Q: What does LAK on r2SCAN geometries give for an O atom (bonded to 1 In, 1 Ga and 1 Zn; 3.53 Å from the defect) at interstitial H (charge -1; as a hydroxyl; nearest metals In at 2.6 Å, Zn at 2.6 Å, Ga at 2.7 Å, Ga at 2.8 Å and In at 3.0 Å) in a-InGaZnO4 (remark: such values missed their lab check; a learned potential made the glass; metals trap two of the electrons, and in HSE06 such forms are almost never as stable as charge +1; includes a lasting rearrangement of the glass)?
A: The ¹⁷O quadrupolar coupling constant C_Q is 5.47 MHz.